Calculated properties

Q: What does optB88-vdW//rev-vdW-DF2 give for the surface reaction CH3CH2I* → C2H5* + I* on the (0001) face of ruthenium at an initial methylcyclopentadienyl (MeCp) coverage of 1.9 nm⁻² (1.59 nm² cell) (remark: the same calculation in rev-vdW-DF2 missed its lab check on clean surfaces' barriers; the clean surface's cell may differ in width; further bonds break past the saddle)?
A: The coverage-induced shift of the transition-state energy from its clean-surface value, both relative to the gas phase is 0.17 eV.

Task: estimate the RPBE-D3//r2SCAN+rVV10 result for NH2 on OCH3-functionalized α-cristobalite SiO2(101) (4.9 OCH3 per nm²) (coverage 0.61 per nm², intact) (remark: not checked against measurements; at best metastable, as a reacted form is lower in r2SCAN+rVV10).
Answer: adsorption energy (negative if bound) -0.29 eV

Task: estimate the r2SCAN ΔSCF result for an In atom (with a share of the trapped electrons; neighbours O at 2.09, 2.12, 2.27 and 2.54 Å; nearest metal Zn at 2.54 Å; 5.04 Å from the defect) at interstitial H (charge -1; as a hydroxyl; nearest metals Zn at 2.3 Å, Zn at 2.4 Å, Zn at 2.5 Å, Zn at 2.6 Å and In at 2.8 Å) in amorphous In-Ga-Zn oxide (In:Ga:Zn = 2:1:3) (remark: not checked against measurements; a learned potential made the glass; metals trap two of the electrons, and in HSE06 such forms are almost never as stable as charge +1; includes a lasting rearrangement of the glass; without the cell's charged background, about 0.2 eV higher per unit of positive charge).
Answer: ΔBE(In 3d) relative to the In mean in the defect-free film -0.49 eV

Q: What does r2SCAN give for tungsten replacing germanium at the Shockley partial of 30° character in cubic Ge in Fd-3m (Burgers vector 1/6⟨112⟩, line along ⟨110⟩, glide plane (111), core structure: glide set, with its core atoms paired along the line, one defect per 16.1 Å of line) (remark: this method missed its lab check in Si)?
A: The segregation energy to the dislocation with E_F at VBM + 0.09 eV, sign chosen so that positive means attraction is 0.26 eV and the segregation energy to the dislocation with E_F at VBM + 0.23 eV, sign chosen so that positive means attraction is 0.26 eV.

Task: estimate the r2SCAN result for tetragonal NbAl3 in I4/mmm (D022 structure, in biaxial tension in (110), equal strains in the plane, free along its normal).
Answer: true stress averaged over the two in-plane directions at ε_biax = 0.8% 2.72 GPa, true stress averaged over the two in-plane directions at ε_biax = 2% 6.41 GPa, true stress averaged over the two in-plane directions at ε_biax = 4% 11.6 GPa, true stress averaged over the two in-plane directions at ε_biax = 6% 15.7 GPa, true stress averaged over the two in-plane directions at ε_biax = 8% 18.9 GPa and true stress averaged over the two in-plane directions at ε_biax = 10% 21.3 GPa

Task: estimate the TASK on r2SCAN+rVV10 geometries result for Tc-substituted 2H-MoSe2 (P63/mmc, 4.17% of Mo replaced, N_Tc = 6.7×10²⁰ cm⁻³) (bulk layered crystal, periodic array of neutral dopants, at the undoped r2SCAN+rVV10 lattice, site symmetry mm2, no spin-orbit coupling) (remark: not checked against measurements; another form is close in energy, and other methods may prefer it).
Answer: theoretical average energy above E_v of the dopant-induced gap band in the majority-spin channel 0.75 eV, theoretical E_bottom(in-gap impurity band, majority spin) − E_V 0.60 eV, theoretical in-gap impurity band (IB) upper edge for majority spin (VBM = 0) 0.82 eV, majority-spin in-gap impurity band (IB) filling factor 100 %, Tc-projected weight of the in-gap impurity band (majority spin) 29 % and contribution of the atoms neighboring Tc to the majority-spin in-gap impurity band 14 %

Q: What does r2SCAN give for a defect pair of an O substitutional on P and a N substitutional on P in zinc-blende GaP in F-43m (charge -1, C1 symmetry) (remark: the cell may be too small)?
A: The mean O–Ga distance over 2 neighbors of the defect O atom in a 64-site cell with one k-point is 1.938 angstrom, the mean N–Ga distance over 4 neighbors of the defect N atom in a 64-site cell with one k-point is 2.051 angstrom and the total spin magnetic moment is 0 μ_B.

Q: What does HSE06-D3(BJ)//r2SCAN+rVV10 give for the etch step *GaF + HF(g) → *GaF-F + H (on 1 As) (HF splitting its H-F bond; once the site has reacted with 1 HF) on bare (110)-oriented GaAs substrate (1.35 nm² cell) (remark: its k-points omit Γ, so the gap may be too wide)?
A: The theoretical band gap of the thin slab before the reaction step, including surface states is 2.07 eV, the highest occupied level of the slab relative to the vacuum level before reaction is -5.92 eV and the energy of the lowest unoccupied state of the initial slab, referenced to vacuum is -3.85 eV.

Q: What does B3LYP-D4/C-PCM give for the intermediate in the aqueous oxidation of the Si-Si bond of Si(SiH3)2F-SiH3 (a cluster model of silicon) by H2O2 with HF (3 further explicit waters, etchant at 1 mol/L, its parts already together, multistep oxidation; at this point: adduct)?
A: The r(Si–Si_leaving) is 2.357 angstrom, the interatomic distance between Si and O in the new bond is 2.121 angstrom and the entering group–reaction centre–leaving group bond angle is 85 °.

Q: What does optB88-vdW//rev-vdW-DF2 give for AlHI2 adsorbate on Ni2Al3(10-11), Al-terminated (remark: the same calculation in rev-vdW-DF2 missed its lab check on binding energies)?
A: The harmonic free energy of adsorption at 10 Pa and 200 °C is -1.45 eV, the harmonic free energy of adsorption at 10 Pa and 300 °C is -1.18 eV and the harmonic free energy of adsorption at 10 Pa and 400 °C is -0.92 eV.

Task: estimate the HSE06 result for a defect pair of a Hf substitutional on Y and a Ge substitutional on Y in cubic Y2O3 in Ia-3 (charge -1, spin 1/2, on the Y site with 6 O at a mean 2.28 Å and the Y site with 6 O at a mean 2.28 Å, about C1 symmetry, nucleus: Hf with 6 O at 1.97 to 2.22 Å, part of the defect, 3.86 Å from the atom with the most spin).
Answer: spin-up minus spin-down electron count in the atom's Voronoi cell -0.001 electrons and N_d↑ − N_d↓ in the atom's PAW sphere -0.001 electrons

Q: What does DD-PBE0 on HSE06 geometries give for a vanadium substitutional on Si in 3C-SiC (3C polytype, charge -1, spin 1, about Td symmetry, nucleus: V with 4 C at 2.02 Å, part of the defect and with the most spin) (remark: transition-metal guests' couplings missed their lab check; the orbital term is left out, and may be large)?
A: The A_iso(⁵¹V) is -65.5 MHz and the A_dip(⁵¹V) (A_∥ = A_iso + 2A_dip) is 0.00 MHz.